DFT results

r2SCAN with spin–orbit coupling gives orthorhombic VCa₂NaF₈ (space group Cmmm) a μ_orb of V (spins ∥ b) of -0.040 μ_B.
r2SCAN with spin–orbit coupling predicts that rhombohedral SnCr₃S₈ (space group R3̄m) has a Cr orbital moment for magnetization along the c axis of -0.027 μ_B and an orbital magnetic moment of chromium with spins along the a axis of -0.020 μ_B.
r2SCAN with spin–orbit coupling gives cubic TcK₂Cl₆ (space group Fm3̄m) a Tc orbital moment for magnetization along the c axis of -0.019 μ_B and an orbital magnetic moment of technetium with spins along the a axis of -0.019 μ_B.
r2SCAN with spin–orbit coupling gives CrMn3Ga2C2 (space group P3m1) a Cr orbital moment for magnetization along the c axis of -0.012 μ_B and an orbital magnetic moment of chromium with spins along the a axis of -0.007 μ_B.
r2SCAN with spin–orbit coupling predicts that Mn2Rh4GaGe (space group R-3m) has a Mn orbital moment for magnetization along the c axis of 0.021 μ_B and an orbital magnetic moment of manganese with spins along the a axis of 0.021 μ_B.
r2SCAN with spin–orbit coupling predicts that triclinic Ir₂Rh₅Ni₂ (space group P1̄) has an orbital contribution to the Ni magnetic moment with spins oriented along [1 −0.35 0.63] of 0.040 μ_B, an orbital contribution to the Ir magnetic moment with spins oriented along [1 −0.35 0.63] of -0.007 μ_B, an orbital contribution to the Ni magnetic moment with spins oriented along [−0.42 1 0.42] of 0.023 μ_B and an orbital contribution to the Ir magnetic moment with spins oriented along [−0.42 1 0.42] of -0.010 μ_B.
r2SCAN with spin–orbit coupling gives rhombohedral RhNi₈Sc₃ (space group R3m) a Rh orbital moment for magnetization along the c axis of 0.061 μ_B and an orbital magnetic moment of rhodium with spins along the a axis of 0.060 μ_B.
r2SCAN with spin–orbit coupling gives tetragonal Pd₅FeAs (space group P4/mmm) a Fe orbital moment for magnetization along the c axis of 0.067 μ_B.
r2SCAN with spin–orbit coupling predicts that monoclinic AlFeLa₂ (space group Cm) has a μ_orb of Fe (spins ∥ b) of 0.039 μ_B, a μ_orb of Al (spins ∥ b) of -0.006 μ_B, an orbital contribution to the Fe magnetic moment with spins oriented along [0.43 0 1] of 0.035 μ_B and an orbital contribution to the Al magnetic moment with spins oriented along [0.43 0 1] of -0.003 μ_B.
r2SCAN with spin–orbit coupling predicts that CeMnCl6 (space group C2/m) has an orbital contribution to the Mn magnetic moment with spins oriented along [1 0 0.98] of 0.004 μ_B and a μ_orb of Mn (spins ∥ b) of 0.005 μ_B.
r2SCAN with spin–orbit coupling predicts that tetragonal Co₄Y (space group I4/mmm) has an Y orbital moment for magnetization along the c axis of -0.011 μ_B and an orbital magnetic moment of yttrium with spins along the a axis of -0.016 μ_B.
r2SCAN with spin–orbit coupling predicts that orthorhombic CrBAsO (space group Pmc2₁) has a Cr orbital moment for magnetization along the c axis of -0.007 μ_B and a μ_orb of Cr (spins ∥ b) of -0.008 μ_B.
r2SCAN with spin–orbit coupling gives Fe6GaGe (space group P4/mmm) a Ga orbital moment for magnetization along the c axis of -0.002 μ_B and an orbital magnetic moment of gallium with spins along the a axis of -0.001 μ_B.
r2SCAN with spin–orbit coupling predicts that tetragonal Co₉WNb₂ (space group P4/mmm) has a W orbital moment for magnetization along the c axis of 0.004 μ_B, an orbital magnetic moment of niobium with spins along the a axis of -0.002 μ_B and an orbital magnetic moment of tungsten with spins along the a axis of 0.004 μ_B.
r2SCAN with spin–orbit coupling predicts that rhombohedral Al₂Fe₅ (space group R3̄m) has an Al orbital moment for magnetization along the c axis of -0.002 μ_B and an orbital magnetic moment of aluminum with spins along the a axis of -0.002 μ_B.
r2SCAN with spin–orbit coupling gives tetragonal NiFeBaAs₂ (space group I4̄m2) a Fe orbital moment for magnetization along the c axis of 0.045 μ_B and a m_orb(Fe) for M ∥ [110] of 0.069 μ_B.
r2SCAN with spin–orbit coupling predicts that tetragonal Ru₂MnHf₃ (space group P4/mmm) has a Ru orbital moment for magnetization along the c axis of -0.003 μ_B and an orbital magnetic moment of manganese with spins along the a axis of -0.013 μ_B.
r2SCAN with spin–orbit coupling gives orthorhombic PtRhFeNb (space group Pmmm) a μ_orb of Pt (spins ∥ b) of 0.017 μ_B, an orbital magnetic moment of niobium with spins along the a axis of -0.026 μ_B and an orbital magnetic moment of iron with spins along the a axis of 0.053 μ_B.
r2SCAN with spin–orbit coupling gives tetragonal SnPd₁₄V (space group P4/mmm) an orbital magnetic moment of vanadium with spins along the a axis of 0.020 μ_B.
r2SCAN with spin–orbit coupling predicts that orthorhombic PtNiCo₁₄ (space group Amm2) has an orbital magnetic moment of nickel with spins along the a axis of 0.029 μ_B, an orbital magnetic moment of platinum with spins along the a axis of 0.090 μ_B, a Ni orbital moment for magnetization along the c axis of 0.029 μ_B and a Pt orbital moment for magnetization along the c axis of 0.093 μ_B.
r2SCAN with spin–orbit coupling predicts that orthorhombic Ni₅Fe (space group Cmmm) has a Fe orbital moment for magnetization along the c axis of 0.051 μ_B and an orbital magnetic moment of iron with spins along the a axis of 0.052 μ_B.
r2SCAN with spin–orbit coupling gives tetragonal Al₂Ir₂CoMnHf₂ (space group P4̄m2) a Hf orbital moment for magnetization along the c axis of -0.009 μ_B, a Mn orbital moment for magnetization along the c axis of 0.010 μ_B, a Co orbital moment for magnetization along the c axis of 0.049 μ_B, an orbital magnetic moment of hafnium with spins along the a axis of -0.016 μ_B and an orbital magnetic moment of manganese with spins along the a axis of 0.012 μ_B.
r2SCAN with spin–orbit coupling gives MnCo3B4 (space group Pm) an orbital contribution to the Mn magnetic moment with spins oriented along [1 0 0.23] of 0.013 μ_B and a μ_orb of Mn (spins ∥ b) of 0.011 μ_B.
r2SCAN with spin–orbit coupling gives orthorhombic Ni₃CoFe (space group Cmcm) a Fe orbital moment for magnetization along the c axis of 0.054 μ_B and an orbital magnetic moment of iron with spins along the a axis of 0.053 μ_B.
r2SCAN with spin–orbit coupling gives orthorhombic RhMn₅ (space group Amm2) a Rh orbital moment for magnetization along the c axis of 0.013 μ_B and a μ_orb of Rh (spins ∥ b) of 0.013 μ_B.
r2SCAN with spin–orbit coupling gives tetragonal MnYB (space group P4/nmm) an Y orbital moment for magnetization along the c axis of 0.003 μ_B, a Mn orbital moment for magnetization along the c axis of 0.015 μ_B, an orbital magnetic moment of yttrium with spins along the a axis of 0.002 μ_B and an orbital magnetic moment of manganese with spins along the a axis of 0.003 μ_B.
r2SCAN with spin–orbit coupling predicts that MoFeIr6 (space group P4/mmm) has an orbital magnetic moment of molybdenum with spins along the a axis of 0.015 μ_B and a Fe orbital moment for magnetization along the c axis of 0.091 μ_B.
r2SCAN with spin–orbit coupling gives tetragonal MnFrP (space group P4/nmm) a Mn orbital moment for magnetization along the c axis of 0.007 μ_B and an orbital magnetic moment of manganese with spins along the a axis of 0.005 μ_B.
r2SCAN with spin–orbit coupling predicts that MnAuZn (space group I4mm) has a Mn orbital moment for magnetization along the c axis of 0.003 μ_B and a μ_orb of Mn (spins ∥ b) of 0.009 μ_B.
r2SCAN with spin–orbit coupling gives AgBi2RuO6 (space group R3) an orbital contribution to the Ag magnetic moment with spins oriented along [−0.46 1 −0.22] of 0.002 μ_B, an orbital contribution to the Ru magnetic moment with spins oriented along [−0.46 1 −0.22] of -0.021 μ_B, an orbital contribution to the Ag magnetic moment with spins oriented along [1 0.91 0.13] of 0.003 μ_B and an orbital contribution to the Ru magnetic moment with spins oriented along [1 0.91 0.13] of -0.021 μ_B.
r2SCAN with spin–orbit coupling gives tetragonal RuCo₃ (space group I4/mmm) a Ru orbital moment for magnetization along the c axis of 0.037 μ_B and an orbital magnetic moment of ruthenium with spins along the a axis of 0.040 μ_B.
r2SCAN with spin–orbit coupling gives CuMnS2 (space group I-42d) a Mn orbital moment for magnetization along the c axis of 0.003 μ_B, a S orbital moment for magnetization along the c axis of -0.002 μ_B, an orbital magnetic moment of manganese with spins along the a axis of 0.002 μ_B and an orbital magnetic moment of sulfur with spins along the a axis of -0.003 μ_B.